rock-salt HfN (space group Fm-3m) by PBEsol (remark: doubtful) -> average electron speed at the Fermi level 10.81 10⁵ m/s
cubic BaTiO3 (space group Pm-3m) by GW (G0W0@PBE) -> calculated band gap 3.1 eV; vs experimental value: band gap = 3.41 eV (thermal gap from high-temperature equilibrium conductivity (above 600 C), conductivity minimum vs PO2)